DFT results

Q: What does PBEsol+DMFT give for monoclinic Nb2S3Se [Pm, No. 6]?
A: The maximum dynamically screened moment of a d shell in the paramagnetic state is 0.240 μB, the maximum instantaneous local moment of a d shell is 1.691 μB and the quasi-particle mass in units of the bare band mass is 1.165.

Task: estimate the r2SCAN result for hexagonal BaRh3B2 [P6/mmm, No. 191] (biaxially strained by +2% in the (0001) plane, cell otherwise fixed).
Answer: density of states within about 0.2 eV of the Fermi energy 0.281 states/eV per atom, total energy per atom referenced to zero strain 14.72 meV/atom and avg. in-plane stress (+ = tension) 8.062 GPa

Q: What does CAM-B3LYP give for Al2PBi [Pmc21]?
A: The computed smallest direct gap is 3.520 eV.

Task: estimate the HSE06 result for tetragonal SrCdBiF [P4/nmm, No. 129] (-1% axial strain in the [110] direction).
Answer: computed smallest direct gap 0.904 eV, total energy per atom referenced to zero strain 0.340 meV/atom and applied uniaxial stress (σ > 0 for tension) -0.440 GPa

Task: estimate the r2SCAN result for monoclinic Ga4AlAs3N2 [C2, No. 5].
Answer: average distance between N and its 4 nearest neighbours 2.001 Å and average distance between As and its 4 nearest neighbours 2.426 Å

Task: estimate the PBEsol result for Ba2SrBi2 [P-3m1].
Answer: frequency of the lowest Γ-point optical mode (negative values denote imaginary frequencies) 48.53 cm^-1, average κL at 300 K 0.884 W m⁻¹ K⁻¹, 300 K lattice thermal conductivity (LTC) transverse to the c axis 0.815 W m⁻¹ K⁻¹, c-axis κ_lat at 300 K 1.020 W m⁻¹ K⁻¹ and mean phonon thermal conductivity κph at 300 K, excluding phonon-isotope scattering 0.884 W m⁻¹ K⁻¹

Task: estimate the optB86b-vdW result for orthorhombic Ba2Ni2SnSbGe4 [Amm2, No. 38].
Answer: density of states within about 0.2 eV of the Fermi energy 0.372 states/eV per atom

Q: What does HSE06 give for orthorhombic InAl2Ga2As5 [Imm2, No. 44]?
A: The atomic volume is 24 Å^3/atom.